At the GGA-PBEsol level, TaVO₅ (P2₁/m) shows a shortest nearest-neighbor distance of 1.602 Å. At the MACE-MPA-0 (machine-learned potential) level, Mg8SnSi2Ge (I4/mmm) shows a modulus of rigidity (Hill average) of 29.64 GPa, a polycrystalline Young's modulus (Hill) of 74.47 GPa, a maximum zone-centre vibrational frequency of the computational cell of 264.1 cm^-1, a mixing energy relative to Mg₄SiGe and Mg₄SnSi in the P4/mmm structure of 3.761 meV/atom, a Poisson's ratio (Voigt–Reuss–Hill average) of 0.256 and an aggregate compressional wave velocity VP of 5.780 km s⁻¹. At the PBE+D3(BJ) level, Bi₂SSeTe (R3m) shows a calculated bandgap energy of 0.21 eV. At the GGA-PBEsol level, a neutral Ga vacancy (V_Ga) in GaAlSb₂ (Cm) (under -1% of biaxial strain in the (11-20) plane, 32-atom cell, from the pure elements) shows a ΔEf of 2.02 eV.